Simulation summary

Q: What does HSE06 give for a Sn–O defect pair (Sn_Si–O_i) in alpha-quartz silicon(IV) oxide (charge +1, spin 1/2, about C1 symmetry, nucleus: Si with 4 O at 1.58 to 1.74 Å, 2.32 Å from the atom with the most spin) (remark: the isotropic part lacks core polarization)?
A: The ²⁹Si principal hyperfine coupling constant (smallest in magnitude) is 10.0 MHz, the ²⁹Si principal hyperfine coupling constant (intermediate in magnitude) is 11.9 MHz and the silicon-29 hyperfine interaction along the principal axis of strongest coupling is 12.5 MHz.

Q: What does HSE06 give for a substitutional chlorine impurity (Cl_O) in amorphous InGaZnO4 (mean over sites, Fermi level at the conduction band minimum, against ½Cl2 and ½O2) (remark: a learned potential made the glass; not checked against measurements; some of its traps are shallow in r2SCAN, and may ionise in a larger cell)?
A: The E^f (q = -1) is 3.18 eV.

Q: What does r2SCAN ΔSCF on r2SCAN+rVV10 geometries give for a surface Ru atom (bonded to 9 Ru, and to W of the adsorbate; 0.1 Å above the adsorbate-free surface's top heavy atom; one of 2 alike) beside the adsorbed product of the step WF4* → WF3* + F* (earlier: WF6 dissociates at its bond to F, then the fragment gives F to the face) on bare Ru(0001) surface (coverage 0.99 per nm²) (remark: its lab check passed, but had no case like this; the product may have lower forms)?
A: The binding energy Eb of the ruthenium 3d5/2 level with respect to the Fermi energy after calibration to one experimental line is 279.71 eV, the ΔEB(Ru 3d5/2) relative to the substrate line is -0.29 eV, the initial-state component of the Ru 3d5/2 binding energy shift with respect to the substrate line is -0.40 eV and the final-state contribution to the Ru 3d5/2 core-level shift relative to the substrate peak is 0.11 eV.

Task: estimate the transition-state theory on optB88-vdW//r2SCAN+rVV10 result for the reaction O-H* + HfCp(NMe2)3 → O-Hf(C5H5)(NMe2)2* + HNMe2 (HfCp(NMe2)3 = (cyclopentadienyl)tris(dimethylamido)hafnium) at a full inhibitor layer of iodoethane (bound by EtI → C2H5* + I*; 1.7 per nm²) on amorphous HfO2 surface bearing 6.7 OH groups per nm² (1.19 nm² cell, gas at 10 Pa) (remark: not checked against measurements; a spectator ligand has slipped on or left its metal; from a constrained structure, not a true saddle; one patch of a glass that a learned potential made; with estimated vibrations).
Answer: log10 kr (reverse reaction, kr in s⁻¹) at 250 °C 6.7